| crystal | symmetry | system | theory | surface energy σ [J m⁻²] |
|---|---|---|---|---|
| PbAl2TiO6 | C2/c | (001) surface, 5.5 Å film | HSE06 | 0.7 |